First-principles data

We ran HSE06 on Ta3Au2 intermetallic in No. 139 and found that its density of electronic states g(E) within roughly 0.4 eV on either side of the Fermi level is 0.455 states/eV per atom. When Ga4AlSb5 in Imm2 is calculated with r2SCAN, the average volume per atom is 29.0 Å^3/atom. When MgMn5SSe5 in No. 8 is calculated with PBEsol+DMFT (remark: not the ground state), the largest screened d-shell local moment in the paramagnetic phase is 4.817 Bohr magnetons and the maximum short-time (τ = 0) d-shell moment is 4.836 Bohr magnetons. We ran PBEsol on the platinum nickel sulfide PtNi3S6 in No. 146 and found that its ΔH_f is -0.39 eV atom⁻¹. When CaH2CdO2Cl2 in No. 156 is calculated with BEEF-vdW, the ΔH_f is -1.68 eV atom⁻¹. We ran HISS on Ag3SbS2Te2 in No. 5 and found that its calculated band gap is 1.25 eV. When ordered Ge0.375Si0.625 in No. 215 is calculated with MS2 (remark: doubtful: it includes the strain energy of another functional's geometry), the ΔH_f is 0.03 eV atom⁻¹. When dry ice (CO2) (at 4 GPa) is calculated with rVV10, the calculated band gap is 6.82 eV.